Computed values

trigonal Ta2C (ditantalum carbide) (space group P-3m1, No. 164), Sn(i) migration by r2SCAN => q_Bader(Sn) at the transition state -0.93 e, m_Sn at the TS 0 μB, V_rel (saddle point) 28.7 Å³, minimum Sn-Ta distance at the transition state 2.42 Å, minimum Sn-C distance at the transition state 3.13 Å
extra Sn atom in OSG (SiCOH) with a CH3:Si ratio of 1:3, charge 0, mean over cells by r2SCAN (remark: the glass is a bond-switching model) => Bader atomic charge of Sn at the TS of the hop 0.43 e, transition-state total magnetic moment for migration 0.0 μB, distance between Sn and the closest neighboring atom in the activated state of migration 1.85 Å, deformation energy of the glass at the diffusion transition state 1.76 eV
Ti3SiC2 (space group P63/mmc), Sn migration by the interstitial mechanism by r2SCAN => net atomic charge of Sn from Bader analysis, lowest-energy state -0.72 e, Sn magnetic moment in the lowest-energy configuration 0 μB, relaxation volume Ω_rel of the lowest-energy state 16.9 Å³, nearest tin-titanium separation in the lowest-energy state 2.76 Å, nearest tin-silicon separation in the lowest-energy state 3.05 Å
additional tin atom in the amorphous HfO2 matrix, charge 0, mean over cells' lowest sites by r2SCAN (remark: a learned potential made the glass) => electrons lost by Sn according to Bader charge analysis 0.50 e, total spin moment M_tot 0.0 μB
Ni2Si (space group Pnma), Sn migration by the vacancy mechanism, on Ni's site, paired with a vacancy of Ni, axes b < a < c by r2SCAN => net atomic charge of Sn from Bader analysis, lowest-energy state 0.58 e, Sn magnetic moment in the lowest-energy configuration 0 μB, relaxation volume Ω_rel of the lowest-energy state 7.2 Å³, nearest tin-nickel separation in the lowest-energy state 2.55 Å, nearest tin-silicon separation in the lowest-energy state 2.63 Å
additional tin atom in the amorphous Zr2Al2O7 matrix, charge +2, mean over cells by r2SCAN (remark: a learned potential made the glass) => Bader atomic charge of Sn at the TS of the hop 1.42 e, transition-state total magnetic moment for migration 0.0 μB, distance between Sn and the closest neighboring atom in the activated state of migration 2.01 Å, deformation energy of the glass at the diffusion transition state 6.03 eV
a-HfO2 functionalized with OH at 6.7 groups/nm², Sn atom (bonded to 4 Cl, and to 2 O of the surface) of intact adsorbed SnCl4, coverage 0.84 per nm² by r²SCAN on r²SCAN+rVV10 geometries (remark: one small patch, and a learned potential made the glass) => Bader atomic charge q(Sn) in the electronic ground state 2.26 e, Bader charge on Sn in the core-hole state, including the charge of the hole 2.46 e, number of electrons gained by the adsorbate on core-hole formation from Bader analysis, which overestimates the charge transfer 0.24
cubic RhAl (rhodium aluminide) (space group Pm-3m, No. 221), vacancy-mediated Sn diffusion, starting from Sn on Rh's site and a vacancy of Rh, whose lowest pair has Sn moved to Al's site by r2SCAN => net atomic charge of Sn from Bader analysis, lowest-energy state 0.26 e, Sn magnetic moment in the lowest-energy configuration 0 μB, relaxation volume Ω_rel of the lowest-energy state 6.6 Å³, nearest tin-rhodium separation in the lowest-energy state 2.59 Å, nearest tin-aluminum separation in the lowest-energy state 2.75 Å
cubic TiN (titanium(III) nitride) (space group Fm-3m, No. 225), Sn(i) migration by r2SCAN => net atomic charge of Sn from Bader analysis, lowest-energy state -0.77 e, Sn magnetic moment in the lowest-energy configuration 0 μB, relaxation volume Ω_rel of the lowest-energy state 31.6 Å³, nearest tin-titanium separation in the lowest-energy state 2.40 Å, nearest tin-nitrogen separation in the lowest-energy state 2.82 Å